DFT (LDA) run on hexagonal GeMgN₂ in P6̄m2, hexagonal (remark: doubtful) finished: average Fermi velocity = 1.998 10⁵ m/s